HSE06 run on h-boron nitride (P6_3/mmc), B on the N site (BN), at the measured lattice, charge -1, spin 1/2, about C3v symmetry, nucleus: B with 3 B at 1.57 Å, part of the defect and with the most spin (remark: in a test radical the isotropic part was over 25% off the all-electron value) finished: principal ¹¹B hyperfine value (smallest in size) = 1.33 MHz, principal ¹¹B hyperfine value (middle in size) = 1.33 MHz, principal ¹¹B hyperfine value (largest in size) = 74.4 MHz, core-polarization part of the isotropic ¹¹B hyperfine coupling = -29.1 MHz
HSE06 run on diamond (carbon), B–Al complex (BC–AlC), charge -1, spin 1/2, about C3v symmetry, nucleus: B with 3 C at 1.54 Å and 1 Al at 1.86 Å, part of the defect and with the most spin (remark: in a test radical the isotropic part was over 25% off the all-electron value) finished: principal ¹¹B hyperfine value (smallest in size) = -4.68 MHz, principal ¹¹B hyperfine value (middle in size) = -4.68 MHz, principal ¹¹B hyperfine value (largest in size) = 122 MHz, core-polarization part of the isotropic ¹¹B hyperfine coupling = -59.5 MHz